As1 Ca1 Mg1 Sb1 Sr1 in Cmc2₁, Mg vacancy defect by DD-RSH-CAM → (4+/3+) transition level above the valence band 0.18 eV, (4+/3+) transition level below the conduction band 1.52 eV
In₀.₃₇₅Al₀.₅₆₂₅Ga₀.₀₆₂₅N/In₀.₃₇₅Al₀.₁₈₇₅Ga₀.₄₃₇₅N, strained to ZnO (0001) by HSE06+SOC (remark: this method failed a lab check: barrier for holes) → band offset VBM(first layer) − VBM(second layer) -0.243 eV
B4 Eu1 Os4 in P4₂/n, 189Os Mössbauer spectrum by r2SCAN → isomer shift δ at the Os site referred to the iridium-189 source -0.18 mm/s, signed quadrupole coupling constant (QCC) of Os 14.92 mm/s, Os-site V_zz 21.0 ×10²¹ V/m², osmium electric field gradient (EFG) asymmetry parameter 0.62
Cl6 Hg1 K1 Ru1 in P312 by r2SCAN+rVV10 → mean Bader charge on potassium atoms 0.87 e, mean Bader charge on mercury atoms 0.92 e, mean Bader charge on ruthenium atoms 1.26 e, mean Bader charge on chlorine atoms -0.51 e
stannite copper cadmium tin sulfide in I4̄2m, Cu vacancy defect by DD-RSH-CAM → zero-phonon energy for electron capture at a centre of charge 0 0.86 eV, lattice relaxation energy for electron capture by the 0 charge state 0.16 eV, avg. phonon energy (e⁻ capture at q = 0) 32 meV, free-to-bound emission peak (radiative electron capture, initial q = 0) 0.70 eV, free-to-bound emission linewidth at 300 K (electron capture in charge state 0) 0.23 eV
HfZr2Ir2CuAl3 in Amm2 by r2SCAN → Hf-site V_zz 21.0 ×10²¹ V/m², hafnium electric field gradient (EFG) asymmetry parameter 0.18, modulus of the hafnium nuclear quadrupole coupling e²Qq/h 1713 MHz, highest ν_NQR(Hf) 366 MHz
KNa2O(OH) in I4mm, Cl on O's site, site 2a at 0 0 0.36, in the growth that favours it most by r2SCAN with HSE06 band edges → formation energy for E_F in the middle of the band gap 0.55 eV
C18H8B2N4S4 in P-1 by r2SCAN+rVV10 shifted to the HSE06 gap → α_dir(589 nm) 13 per μm
La6InGa in P4/mmm by r2SCAN → Curie-Weiss temperature θ_CW 59 K, total magnon bandwidth W_mag 231 meV, spin-wave stiffness constant D 654 meV Å², exchange stiffness parameter 1.5 pJ/m
Ba1 Ir1 O5 Sr2 in Immm by r2SCAN → Ir-site V_zz 17.4 ×10²¹ V/m², iridium electric field gradient (EFG) asymmetry parameter 0.16, modulus of the iridium nuclear quadrupole coupling e²Qq/h 343 MHz, highest ν_NQR(Ir) 172 MHz
Fe1 Hf2 Rh1 in P4/mmm by r2SCAN+SOC → orbital magnetic moment of hafnium with spins along c -0.019 μ_B, orbital contribution to the Hf magnetic moment with spins oriented along the a axis -0.019 μ_B, orbital contribution to the Fe magnetic moment with spins oriented along the a axis 0.026 μ_B
Ir1 Ni14 Sn1 in Amm2 by r2SCAN → Ir-site V_zz 5.73 ×10²¹ V/m², iridium electric field gradient (EFG) asymmetry parameter 0.91, modulus of the iridium nuclear quadrupole coupling e²Qq/h 113 MHz, highest ν_NQR(Ir) 63.9 MHz
Ag1 In1 Mn2 Te4 in I4̄2m by r2SCAN+SOC → magnetocrystalline anisotropy (MCA) -0.090 meV per magnetic atom
Ir1 Rh2 Sc3 Sn3 in P6̄2m by r2SCAN → Ir-site V_zz 24.9 ×10²¹ V/m², iridium electric field gradient (EFG) asymmetry parameter 0.00, modulus of the iridium nuclear quadrupole coupling e²Qq/h 492 MHz, highest ν_NQR(Ir) 246 MHz
orthorhombic bismuth metasilicate in Cmc2₁, substitutional Sm impurity at the Bi site, in the growth that favours it most by r2SCAN with HSE06 band edges (remark: further charges may be stable) → defect formation energy of the 0 charge state for E_F at the valence band edge 0.35 eV
Al3 Ir1 Pd2 Sc3 in P6̄2m, 193Ir Mössbauer spectrum by r2SCAN → iridium quadrupole splitting Δ -3.35 mm/s, Ir-site V_zz -21.7 ×10²¹ V/m², iridium electric field gradient (EFG) asymmetry parameter 0.00
wurtzite-stannite Ag₂ZnGeS₄ by r2SCAN → polaron-renormalised hole mass 1.0 m₀
Au2 La2 Si4 Y1 Zn2 in Immm, 197Au Mössbauer spectrum by r2SCAN → gold quadrupole splitting Δ -1.28 mm/s, Au-site V_zz -11.9 ×10²¹ V/m², gold electric field gradient (EFG) asymmetry parameter 0.32
tin disulfide in R3̄m, hole carriers by HSE06+SOC → Seebeck coefficient S at T = 300 K and doping concentration 1e+18 cm⁻³ 713 uV/K, Seebeck coefficient S at T = 300 K and doping concentration 1e+19 cm⁻³ 514 uV/K, Seebeck coefficient S at T = 300 K and doping concentration 1e+20 cm⁻³ 318 uV/K, Seebeck coefficient S at T = 300 K and doping concentration 1e+21 cm⁻³ 138 uV/K
Cu1 Pt1 Rh1 Sc1 in Pmmm by r2SCAN → Pt-site V_zz -15.9 ×10²¹ V/m², platinum electric field gradient (EFG) asymmetry parameter 0.73
Sb2S3 in R-3m by HSE06+SOC → Seebeck coefficient at zero doping and T = 300 K -488 uV/K
ordered Hf₀.₈₇₅Ti₀.₁₂₅O₂ in P1, substitutional Nb impurity at the Hf site, site 1a at 0.48 0.48 0.5, in the growth that favours it most by r2SCAN with HSE06 band edges (remark: further charges may be stable) → formation energy for E_F in the middle of the band gap -1.02 eV
Sb4 Se3 in R3̄m by r2SCAN+SOC (remark: The undoped crystal's own electrons and holes change the coefficient by 10 μV/K or more up to 10²⁰ per cm³ at 300 K, up to 10²⁰ at 600 K and up to 10²⁰ at 900 K, and the second set's often at heavier doping and lower temperature too. Those values, of which some even have their sign reversed, hang on the overlap, and on giving electrons and holes the same relaxation time. r2SCAN can close a real gap. HSE06 gives these bands no gap) → S (undoped, τ ∝ 1/DOS, 300 K) -2 uV/K, S (undoped, τ ∝ 1/DOS, 600 K) -12 uV/K, S (undoped, τ ∝ 1/DOS, 900 K) -8 uV/K
Al2 Ni1 Pt5 in Pbam by r2SCAN+SOC → orbital magnetic moment of nickel with spins along c 0.001 μ_B, orbital contribution to the Ni magnetic moment with spins oriented along the a axis 0.002 μ_B
SrTi4(AsO4)6 in R-3, at 300 K by r2SCAN → median MFP of heat-carrying phonons 2.7 nm, median phonon group velocity (heat-carrying modes) 1.8 km/s, median lifetime of heat-carrying phonons 1.6 ps
monolayer PbI₂ stacked on monolayer Bi₂Te₂Se by r2SCAN+rVV10 with HSE06 band edges → band offset CBM(top layer) − CBM(bottom layer) 0.746 eV
non-crystalline ZnSnO (atomic ratio Zn:Sn:O = 20:20:60), Co interstitial, mean over sites by HSE06 (remark: this method failed its lab check; a learned potential made the glass; only 1 of 6 sites gave a value) → (+/0) donor level above the valence band 2.94 eV, (+/0) donor level below the conduction band -0.42 eV
Co1 Fe1 Ni6 in P4/mmm by r2SCAN → mean Bader charge on iron atoms 0.52 e, mean Bader charge on cobalt atoms 0.25 e, mean Bader charge on nickel atoms -0.13 e
Mg2Sn2As3P in C2 by r2SCAN+rVV10 → rms vibrational amplitude of Mg in the a direction at 298 K 0.122 Å, rms displacement of Mg along the b axis at 298 K 0.118 Å, Mg c-axis RMS displacement at 298 K 0.118 Å, rms vibrational amplitude of Sn in the a direction at 298 K 0.099 Å, rms displacement of Sn along the b axis at 298 K 0.104 Å, Sn c-axis RMS displacement at 298 K 0.105 Å
YZr4Co5 in P4/mmm by r2SCAN+SOC → magnetocrystalline anisotropy constant -0.064 MJ/m³, magnetocrystalline anisotropy (MCA) -0.014 meV per magnetic atom
pertechnetyl fluoride in P2₁/c, at 300 K by r2SCAN+rVV10 → lattice thermal conductivity κ_l in the absence of isotopic disorder 1.8 W m-1 K-1, C_v-weighted anharmonic phonon linewidth as % of frequency 2.6
Ba1 F4 in P2₁/m, hole carriers by HSE06+SOC → maximum PF/τ at 300 K 97 ×10¹⁰ W/(m K² s), maximum PF/τ at 600 K 150 ×10¹⁰ W/(m K² s), maximum PF/τ at 900 K 170 ×10¹⁰ W/(m K² s)